Computed values

Q: What does HSE06 give for O2 Sr1 [I4/mmm]?
A: The lattice constant a is 3.538 Å, the lattice constant c is 6.700 Å, the density is 4.738 g/cm³, the mean distance to the nearest neighbour is 1.846 Å and the mean distance from Sr to its 10 nearest neighbours is 2.609 Å.
As measured, O2 Sr1 (I4/mmm) has a = 5.03 Å (CaC2 type, larger face-centred tetragonal cell) and a density of 4.78 g/cm³ (tetragonal, 298 K).

Q: What does GAM give for RbCaCO3F [P-6m2]?
A: The electron effective mass is 0.58 electron masses.